Computed values

compound	space group	case	method	remark	result
Mn2SnS4	Cmmm, #65	-	DFT (PBEsol)	-	lowest optical phonon frequency at Γ (imaginary shown as negative) 69.65 cm^-1
Sc6WO12	R-3, #148	strained +5.4% in shear between [1-100] and [0001]	SevenNet-0 (machine-learned potential)	without LO-TO splitting	top zone-centre optical mode 782 cm^-1
Sr2Zn4AlInSi2	C2	-	HSE12	-	density of states within about 0.2 eV of the Fermi energy 0.175 states/eV per atom
BaSrAgBi	F-43m, #216	at 6 GPa	DFT (PBEsol)	-	lowest optical phonon frequency at Γ (imaginary shown as negative) 68.78 cm^-1
CrCu4In	F-43m, #216	-	DFT (PBEsol)	-	density 8.692 g/cm3; average nearest-neighbor distance 2.557 Å; lattice constant a 6.852 Å; mean Cr-site bond distance (CN = 16) 2.872 Å
KRhSe2	P-3m1, #164	-	DFT (PBEsol)	-	Debye temperature Θ_D from the average sound velocity 277.6 K
Pt3Au2	P-3m1	+3% biaxial strain in the (11-20) plane, other dimensions held	EAM (force field)	-	ΔE vs. the undeformed cell 36.22 meV per atom; ⟨σ_∥⟩ (tension positive) 10.45 GPa
Al2SSe2	Cm, #8	-	r2SCAN meta-GGA	-	hole effective mass (harmonic mean over directions) 0.863 m_e
Fe3Ga	Immm, #71	ε_[010] = -1%, uniaxial	PET-OMat-S (machine-learned potential)	doubtful: it relaxed to a cell whose proportions differ from the given one's by over 8%; without LO-TO splitting	top zone-centre optical mode 271 cm^-1
Ni2In3	P-3m1, #164	ε_[11-20] = +1.6%, uniaxial	r2SCAN meta-GGA	-	average lateral strain -0.450 %
CaHfV2O8	I-4m2, #119	-	PET-MAD-S 1.6 (machine-learned potential)	-	lowest optical phonon frequency at Γ (imaginary shown as negative) 85.52 cm^-1; average lattice thermal conductivity at 300 K 5.092 W/(m K); κ_L perpendicular to c at 300 K 4.340 W/(m K); lattice thermal conductivity parallel to c (300 K) 6.595 W/(m K); average lattice thermal conductivity of the isotopically pure crystal at 300 K 5.103 W/(m K)
LiBeAs	P63/mmc, #194	-	DFT (PBEsol)	-	calculated minimum direct band gap 1.786 eV
Cu2CdPbS2Se2	C2, #5	-	r2SCAN meta-GGA	-	mean atomic volume 24 Å³/atom
half-Heusler NbIrSn	-	-	AK13	-	hole effective mass (harmonic mean over directions) 0.381 m_e
lithium gallium telluride	R-3m, #166	-	DFT (PBEsol)	-	Debye temperature Θ_D from the average sound velocity 215.9 K
MgZnSe2	P-4m2, #115	at 6 GPa	HSE03	-	calculated energy gap 3.1 eV
MgMn4Sn	F-43m, #216	-	DFT (PBEsol)	-	density of states within about 0.2 eV of the Fermi energy 1.289 states/eV per atom; G_H 72.25 GPa; isotropic Young's modulus in the Voigt–Reuss–Hill (VRH) scheme 192.3 GPa; elastic modulus C11 269.6 GPa; elastic modulus C12 149.8 GPa; elastic modulus C44 81.91 GPa
TaRhNi	P63/mmc	-	DFT (PBEsol)	doubtful	density of states within about 0.2 eV of the Fermi energy 0.415 states/eV per atom
Al2NP	Pmn21, #31	-	r²SCAN+D4	-	formation energy -0.9 eV per atom
Li3AgCl4	R3m, #160	-	r2SCAN meta-GGA	-	calculated minimum direct band gap 3.193 eV
Ti2HfVGe2	P-4m2, #115	-	DFT (PBEsol)	-	lowest optical phonon frequency at Γ (imaginary shown as negative) 110.4 cm^-1
CsAlTe2	C2, #5	-	r2SCAN meta-GGA	doubtful	aggregate shear-wave velocity V_S 0.936 km s⁻¹; Debye temperature Θ_D from the average sound velocity 86.42 K
WRh2Al	I4/mmm, #139	-	DFT (PBEsol)	doubtful	basal-plane resistivity due to electron-phonon scattering at 300 K 60.98 micro-ohm cm; phonon-limited resistivity along the c axis at 300 K 86.33 micro-ohm cm; electron-phonon mass enhancement parameter λ 2.536; mean free path of electrons at 300 K 1.993 nm
Zr3GeO8	I-42m, #121	biaxial ε_∥ = +1%, (110) plane	HSE12s	-	calculated energy gap 5.9 eV
In4NAs3	Amm2, #38	biaxial ε_∥ = -0.75%, (001) plane	r2SCAN meta-GGA	-	lattice constant a 4.077 Å; unit cell dimension b 8.220 Å; cell parameter along the c axis 11.78 Å; density 5.871 g/cm3; average nearest-neighbor distance 2.408 Å; shortest As–X distance (X in the first shell) 2.551 Å
Y3Cd2Ag	P4/mmm, #123	-	r²SCAN+D3(BJ)+SOC	-	formation energy -0.4 eV per atom
Ru2TaNbN4	P3m1, #156	-	HSE06 hybrid DFT	-	density of states within about 0.2 eV of the Fermi energy 0.333 states/eV per atom
Ni2PtAg3Bi6	R-3, #148	biaxial ε_∥ = -1%, (0001) plane	HSE06 hybrid DFT	-	density of states within about 0.4 eV of the Fermi energy 0.298 states/eV per atom; ΔE vs. the undeformed cell 1.562 meV per atom; ⟨σ_∥⟩ (tension positive) -1.170 GPa
Co2NiIn2	R3m, #160	cell parameters taken from Co2NiAl2	optPBE-vdW	-	density of states within about 0.2 eV of the Fermi energy 1.160 states/eV per atom; spin polarization P close to the Fermi level -58.87 %; max. atomic spin moment m_s 0.910 μB
GaInAsSb	P3m1, #156	-	rVV10	-	mean atomic volume 30 Å³/atom
Rh4Sn3Pb5	P-43m, #215	ε_[110] = -1.2%, uniaxial	HSE06 hybrid DFT	-	calculated energy gap 0.0 eV
Ge3Si7	R3m, #160	biaxial ε_∥ = -0.75%, (0001) plane	DFT-LDA	-	mean atomic volume 20 Å³/atom